| formula | space group | method | remark | result |
|---|---|---|---|---|
| Ti<sub>4</sub>PdAu | Cmmm | DFT (LDA) | doubtful: it includes the strain energy of another functional's geometry | formation energy per atom -0.40 eV/atom |
| lithium hexafluoroniobate (LiNbF<sub>6</sub>) | Fm-3m | DFT-r2SCAN | doubtful | orientationally averaged effective hole mass (harmonic average) 3.616 m0 |